DFT results

Formula, Space group, Case, Method, Result
(110)-oriented LiScPdSn surface, #216, 11.4 Å film, r2SCAN+D3(BJ), surface energy 1.5 J/m2
Y2Ni2Al3Ga, #8, -, MACE-MPA-0 (machine-learned potential), bulk modulus 81 GPa
Mn2Pd3Au6, C2/m, -, DFT (r2SCAN), volume 16 Å³/atom
Zr4V4RuNi3, #38, -, SOGGA, density of states within about 0.4 eV of the Fermi level 1.140 states/eV per atom